Calculated properties

r²SCAN+SOC run on AlMo (space group C2/m) finished: average DOS within approximately ±0.4 eV of the Fermi level = 0.568 states/eV per atom
HSE06+D3(BJ) run on Sn4S4SeTe3 (space group P3m1), +2% biaxial (0001) strain at constant perpendicular cell length finished: average DOS within approximately ±0.4 eV of the Fermi level = 0.130 states/eV per atom
DFT-PBEsol run on In5Zn (space group Pmma) finished: average DOS within approximately ±0.4 eV of the Fermi level = 0.417 states/eV per atom
DFT (r2SCAN) run on Sr4Sc2C (space group I4_1/amd), P = 1.5 GPa finished: average DOS within approximately ±0.4 eV of the Fermi level = 1.843 states/eV per atom
WC run on TaCo (space group Pmma) finished: average DOS within approximately ±0.4 eV of the Fermi level = 1.036 states/eV per atom
DFT (r2SCAN) run on Al4Zr2C5 (space group R-3m), (10-10) plane strained biaxially by -1.5% finished: average DOS within approximately ±0.4 eV of the Fermi level = 0.153 states/eV per atom, E_strain = 7.395 meV per atom, average in-plane stress (tensile positive) = -6.709 GPa
DFT (r2SCAN) run on AgAlTe2 (space group Amm2) finished: average DOS within approximately ±0.4 eV of the Fermi level = 0.148 states/eV per atom
DFT (r2SCAN) run on Pb2Si6C7Ge (space group R3m) finished: average DOS within approximately ±0.4 eV of the Fermi level = 0.102 states/eV per atom
vdW-DF2 run on VFe5S8 (space group Pm), -2.4% biaxial strain in the (001) plane, other dimensions held finished: average DOS within approximately ±0.4 eV of the Fermi level = 0.715 states/eV per atom
r²SCAN+rVV10 run on CaY3Al8 (space group R3m), -3% biaxial (0001) strain at constant perpendicular cell length finished: average DOS within approximately ±0.4 eV of the Fermi level = 0.490 states/eV per atom
r²SCAN-L run on Sn7C7Si2 (space group P3m1) finished: average DOS within approximately ±0.4 eV of the Fermi level = 0.230 states/eV per atom
DFT (r2SCAN) run on C4N5S3 (space group P-1), P = 1.5 GPa finished: average DOS within approximately ±0.4 eV of the Fermi level = 0.166 states/eV per atom